Simulation summary

Crystal	Space group	Functional	Atomic volume [Å³ per atom]
Ag3 Ge1 Y1	No. 99	AM05	19.8
S1 Se3 Te1 Zn5	No. 160	PET-MAD-S 1.6 (machine-learned potential)	23.2